HSE06-D3(BJ) on r2SCAN+rVV10 geometries predicts that 1L-HfSe2 on polar 1L-Ga2Se3 (α-In2Se3 type) (commensurate 1×1/1×1 heterobilayer, strain applied to the polar layer, whose dipole points at HfSe2 on its 4-fold coordinated face) (remark: not checked against measurements) has a ΔV (vacuum above minus vacuum below) of 1.328 V.